Computed values

Q: What does r²SCAN+rVV10 give for Mg₄ZnGa in P4/mmm, #123?
A: The formation energy per atom is -0.05 eV per atom.

Q: What does DFT-LDA give for Ca4Ag4Te4ICl3 in Cm (remark: doubtful: it includes the strain energy of another functional's geometry)?
A: The formation energy per atom is -1.35 eV per atom.

Q: What does HSE06 hybrid DFT give for FeTlO3 in R-3 (remark: not the ground state; doubtful: it includes the strain energy of another functional's geometry)?
A: The formation energy per atom is -0.81 eV per atom.

Q: What does rev-vdW-DF2 give for a sheet of WMoSSe3 in Pm (1 layer)?
A: The formation energy per atom is -0.64 eV per atom.

Q: What does PET-OMat-S (machine-learned potential) give for IrGa₄Al in I4/mcm, #140?
A: The formation energy per atom is -0.34 eV per atom.

Task: estimate the MS2 result for Mg₃Zn₃S₅Se in Cm, #8 (remark: doubtful: it includes the strain energy of another functional's geometry).
Answer: formation energy per atom -1.14 eV per atom

Q: What does DFT (PBEsol) give for Sc₃Hf₂Ti₃N₈ in C2/m, #12?
A: The formation energy per atom is -1.98 eV per atom.

Q: What does DFT (PBEsol) give for MgCd₃ZnTe₅ in R3m, #160?
A: The formation energy per atom is -0.46 eV per atom.

Q: What does PET-OMAD-S (machine-learned potential) give for TaNbC in P3m1, #156?
A: The formation energy per atom is -0.60 eV per atom.

Q: What does HSE06 hybrid DFT give for RuCu₄Au₄ in I4/mmm, #139 (remark: doubtful: it includes the strain energy of another functional's geometry)?
A: The formation energy per atom is 0.13 eV per atom.

Task: estimate the GAM result for InGaSe₃ in P2₁/m, #11 (remark: doubtful: it includes the strain energy of another functional's geometry).
Answer: formation energy per atom -0.36 eV per atom

Q: What does DFT-LDA give for Ga₂Sn₂Bi in I4/mmm, #139 (remark: doubtful: it includes the strain energy of another functional's geometry)?
A: The formation energy per atom is 0.08 eV per atom.

Q: What does DFT-LDA give for Ba3GeO in I4/mcm (remark: doubtful: it includes the strain energy of another functional's geometry)?
A: The formation energy per atom is -1.44 eV per atom.

Q: What does DFT (PBEsol) give for BaCu₂HfSe₄ in I222, #23?
A: The formation energy per atom is -0.96 eV per atom.

Q: What does MS0 give for Cd₂SnGeP₄ in I4̄, #82 (remark: doubtful: it includes the strain energy of another functional's geometry)?
A: The formation energy per atom is -0.10 eV per atom.

Task: estimate the SevenNet-0 (machine-learned potential) result for Y3NiZn2Al3 in P-62m.
Answer: formation energy per atom -0.55 eV per atom

Task: estimate the MACE-MPA-0 (machine-learned potential) result for Al₄Se₃S₂ in C2/m, #12.
Answer: formation energy per atom -0.73 eV per atom

Q: What does r²SCAN+SOC give for TiTaMo₂ in P4mm, #99 (remark: doubtful: it includes the strain energy of another functional's geometry)?
A: The formation energy per atom is -0.09 eV per atom.

Q: What does rVV10 give for a 2D sheet of FeTa₂S₆ in C2/m, #12 (1 layer thick)?
A: The formation energy per atom is -0.83 eV per atom.

Task: estimate the DFT (PBEsol) result for Ta₅WC₆ in C2/m, #12.
Answer: formation energy per atom -0.54 eV per atom

Task: estimate the rev-vdW-DF2 result for ordered TaSe₀.₂₅S₂.₇₅ in Pm, #6.
Answer: formation energy per atom -0.97 eV per atom

Q: What does PET-OMat-S (machine-learned potential) give for SrCuAs in P6̄m2, #187?
A: The formation energy per atom is -0.77 eV per atom.

Q: What does DFT (PBEsol) give for LiCu₂TaSe₂S₂ in P2, #3?
A: The formation energy per atom is -0.73 eV per atom.

Task: estimate the r2SCAN meta-GGA result for CaYS₂ in P6₃/mmc, #194.
Answer: formation energy per atom -2.32 eV per atom

Task: estimate the SevenNet-l3i5 (machine-learned potential) result for VFePt₂ in Pmmn, #59.
Answer: formation energy per atom -0.43 eV per atom

Task: estimate the r2SCAN meta-GGA result for Sc₃Ni₂Ga in P4/mmm, #123.
Answer: formation energy per atom -0.55 eV per atom

Q: What does HSE06 hybrid DFT give for LaMn₂SiN in Cmcm, #63 (remark: not the ground state; doubtful: it includes the strain energy of another functional's geometry)?
A: The formation energy per atom is -0.40 eV per atom.

Q: What does HSE06 hybrid DFT give for WRh₃ in Pmmn, #59 (remark: doubtful: it includes the strain energy of another functional's geometry)?
A: The formation energy per atom is -0.34 eV per atom.

Q: What does DFT (PBEsol) give for MgTi5N6 in C2/m?
A: The formation energy per atom is -1.79 eV per atom.

Q: What does SCAN give for ordered CoSe₀.₇₅S₁.₂₅ in R3, #146 (remark: doubtful: it includes the strain energy of another functional's geometry)?
A: The formation energy per atom is -0.34 eV per atom.

Task: estimate the DFT-LDA result for HfCrS₂Te₂ in P2/m, #10 (remark: doubtful: it includes the strain energy of another functional's geometry).
Answer: formation energy per atom -0.74 eV per atom

Task: estimate the WC result for BaSrW2O8 in I-4.
Answer: formation energy per atom -2.79 eV per atom